At the r2SCAN+rVV10 level, hcp zirconium shows a relative change in optimized cell volume vs. vdW-DF2-B86R (rev-vdW-DF2) of 1.5 %.
According to RPBE, diamond cubic elemental silicon has a relative change in optimized cell volume vs. vdW-DF2-B86R (rev-vdW-DF2) of 2.5 %.
At the r2SCAN+rVV10 level, B20 cobalt monosilicide (P2_13) shows a relative change in optimized cell volume vs. vdW-DF2-B86R (rev-vdW-DF2) of -3.0 %.
According to RPBE, Rh (Fm-3m) has a relative change in optimized cell volume vs. vdW-DF2-B86R (rev-vdW-DF2) of 3.3 %.